Simulation summary

According to MACE-MPA-0 (machine-learned potential), Rh5Al3 [Cmmm] (remark: without LO-TO splitting) has a top optical phonon of 336 cm-1.
According to MACE-MPA-0 (machine-learned potential), vanadium hafnium carbide (V2Hf2C3) [R3m] (remark: without LO-TO splitting) has a top optical phonon of 607 cm-1.
At the PET-OMat-S+D3(BJ) (machine-learned potential) level, C8H18N2O4 [C2/m] (at 4.5 GPa) (remark: without LO-TO splitting) shows a top optical phonon of 3109 cm-1.
According to LDA, intermetallic WCo7 [Fm-3m] (remark: without LO-TO splitting) has a top optical phonon of 303 cm-1.
According to SevenNet-0 (machine-learned potential), Cs2K3AuO2Te [P-4m2] (remark: without LO-TO splitting) has a top optical phonon of 554 cm-1.
According to MACE-MPA-0 (machine-learned potential), iron platinum silicide (FePt7Si2) [I4/mmm] (remark: without LO-TO splitting) has a top optical phonon of 377 cm-1.
At the PET-MAD-S 1.6 (machine-learned potential) level, intermetallic VGa [Cmcm] (remark: without LO-TO splitting) shows a top optical phonon of 312 cm-1.
At the EAM (force field) level, Fe3PtPd4 [Pmmm] (remark: without LO-TO splitting) shows a top optical phonon of 246 cm-1.